Computed values

formula; system; functional; remark; log10 uptake rate on Ru(0001) minus log10 uptake rate on SiO2 at 150 °C; log10 uptake rate on Ru(0001) minus log10 uptake rate on SiO2 at 250 °C
bare Ru(0001) versus amorphous SiO2 with 4.1 OH per nm²; "initial uptake of bis(ethylcyclopentadienyl)ruthenium after the inhibitor hexamethyldisilazane (100 Pa; a layer with a one-molecule gap in each cell wherever it stays), precursor at 10 Pa"; transition-state theory on optB88-vdW//r2SCAN+rVV10 (no better than guessing on published processes); "r2SCAN+rVV10 missed its lab check on sticking probabilities; first steps on ideal surfaces, not a film's selectivity; one patch of a glass that a learned potential made; the reference surface relaxed to a lower form; the slab has a lower form; this approach missed its lab check on selectivity; uptake on Ru(0001) may be too high; uptake on SiO2 may be too high"; 22.9; 19.8